First-principles data

Within DFT-PBEsol, Ba2MgS3 (Immm) is found to have a heat of formation of -1.8 eV atom⁻¹.